Simulation summary

We ran r2SCAN on RuIn2 (space group Fm-3m) and found that its magnetic moment per atom is 0.0 Bohr magnetons per atom.
When Tl2SnCl6 (space group Fm-3m) is calculated with r2SCAN+rVV10, the magnetic moment per atom is 0.0 Bohr magnetons per atom.
When rock-salt ZnS (space group Fm-3m) is calculated with r2SCAN, the magnetic moment per atom is 0.0 Bohr magnetons per atom.
We ran r2SCAN on MgAl (space group P4/mmm) and found that its magnetic moment per atom is 0.0 Bohr magnetons per atom.
We ran r2SCAN on Ti4Fe2As3 (space group Amm2) and found that its magnetic moment per atom is 0.0 Bohr magnetons per atom.
We ran r2SCAN on MnRh4 (space group I4/m) and found that its magnetic moment per atom is 0.0 Bohr magnetons per atom.
We ran r2SCAN on Y2ZnGe3 (space group Pnma) and found that its magnetic moment per atom is 0.0 Bohr magnetons per atom.
We ran r2SCAN on LaAc4Pt4 (space group C2/m) and found that its magnetic moment per atom is 0.0 Bohr magnetons per atom.
When TlSb (space group C2/m) is calculated with r2SCAN+rVV10, the magnetic moment per atom is 0.0 Bohr magnetons per atom.
When Sr4Te3 (space group R-3m) is calculated with vdW-DF3-opt2, the magnetic moment per atom is 0.0 Bohr magnetons per atom.
When Pt3Tl2 (space group P63/mmc) is calculated with r2SCAN, the magnetic moment per atom is 0.0 Bohr magnetons per atom.
We ran r2SCAN on Ca4Cu3Al (space group Cm) and found that its magnetic moment per atom is 0.0 Bohr magnetons per atom.
We ran r2SCAN on LuBiO4 (space group P2/c) and found that its magnetic moment per atom is 0.0 Bohr magnetons per atom.
We ran r2SCAN on Bi6CoO12 (space group P-1) and found that its magnetic moment per atom is 0.0 Bohr magnetons per atom.
When ordered Hf0.5Zr4.5In (space group Amm2) is calculated with r2SCAN, the magnetic moment per atom is 0.0 Bohr magnetons per atom.
When Sm2CoC (space group Immm) is calculated with r2SCAN (remark: 4f moments left out), the magnetic moment per atom is 0.0 Bohr magnetons per atom.